Calculated properties

* SnMn6GeC2 (space group P4/mmm): GGA-PBE density of states within about 0.2 eV of the Fermi energy 0.732 states/eV per atom, spin polarization around the Fermi energy -38.75 %, maximum site-projected spin moment 1.232 Bohr magnetons